At the HISS level, the (Si_Hf + H_i) complex in baddeleyite-type HfO2 (N↑ − N↓ equivalent to 1 μB at q = 0 and 0 μB at q = -1) (remark: one charge is never the lowest (negative U); such values missed their lab check) shows a photon energy of vertical emission on electron capture at charge 0, if radiative of 0.61 eV and a vertical photoionisation energy for electron release from charge state -1 of 6.21 eV.